Calculated properties

crystal, space group, case, experiment, method, remark, result
CN2Nb3, "P-3m1, #164", +2.4% biaxial strain in the (0001) plane, -, r2SCAN, -, electronic DOS in a window of about ±0.2 eV centered on the Fermi energy 0.470 states/eV per atom
Be2Ge2Pb, "P4/nmm, #129", "+4.5% uniaxial strain along [100], other dimensions held", -, PBEsol, -, energy difference ΔE with respect to the unstrained lattice 9.900 meV atom⁻¹; axial stress under uniaxial loading (tensile positive) 3.820 GPa
CdSe2Te2Zn3, "Pm, #6", -1.2% biaxial strain in the (001) plane, -, HSE06@PBE, -, calculated direct band gap 1.406 eV
MgO2Zn, "R-3m, #166", +3% uniaxial strain along [0001], Mg0.5Zn0.5O (alloy): band gap 4.5 eV (film), PBE+D3(BJ), -, calculated band-gap energy 2.24 eV
CsHINa, "P4mm, #99", -, -, PBE, without LO-TO splitting, ω_max(Γ) 760 cm^-1
Al6Co2CuNiRh2, "Pmm2, #25", -, -, MACE-MPA-0 (machine-learned potential), -, wavenumber of the lowest-lying optical phonon at the Brillouin zone centre (negative if imaginary) 52.73 cm^-1
YSc2InN4, P2/m, +3.6% biaxial strain in the (001) plane, -, LAK, -, reciprocal of the direction-averaged inverse hole effective mass 0.446 m_e; energy difference ΔE with respect to the unstrained lattice 41.83 meV atom⁻¹; mean biaxial stress (tension positive) 13.64 GPa
C5Hf2Mo3, "R-3m, #166", +3% biaxial strain in the (0001) plane, -, PBEsol, -, volume 11.1 A^3/atom
HgSe, "P3221, #154", -, HgSe (F-43m): band gap 0.0 eV (zero-gap material), GW (G₀W₀@PBE), -, calculated direct band gap 1.970 eV
SSiZr, "P4/nmm, #129", -0.5% biaxial strain in the (001) plane, "unstrained SSiZr (tetragonal, P4/nmm): a = 3.55 Å, density 4.96 g/cm³ (calculated from X-ray cell)", LDA, -, lattice parameter along the a axis 3.474 Å; unit-cell parameter c 8.008 Å; density 5.201 g/cm3; average nearest-neighbor distance ⟨dNN⟩ 2.558 Å; shortest S–X distance (X in the first shell) 2.608 Å; distance from sulfur to the furthest atom in its first coordination sphere 2.799 Å
HfSi3Zr, "Cc, #9", -, -, PET-OMat-S (machine-learned potential), -, wavenumber of the lowest-lying optical phonon at the Brillouin zone centre (negative if imaginary) 87.56 cm^-1
AsNb2P, "Imm2, #44", -0.5% biaxial strain in the (001) plane, -, PET-MAD-S 1.6 (machine-learned potential), -, volume 16.7 A^3/atom
As2BiCd3P, "P-6m2, #187", -, -, LDA, -, electronic DOS in a window of about ±0.2 eV centered on the Fermi energy 0.206 states/eV per atom
Se8SnTi3, -, "nanosheet, -2% biaxial strain in its plane", -, PBEsol, -, WF 5.25 eV
Ga2LaO6Y, "P4/mmm, #123", at 6 GPa, -, SevenNet-l3i5 (machine-learned potential), -, volume 11.3 A^3/atom
BN2Sc, "P3m1, #156", on the lattice of AlBN2, -, MACE-MPA-0 (machine-learned potential), -, single-crystal elastic constant C11 379.7 GPa; single-crystal elastic constant C12 261.7 GPa; single-crystal elastic constant C13 307.1 GPa; single-crystal elastic constant C33 601.9 GPa; single-crystal elastic constant C44 -384.9 GPa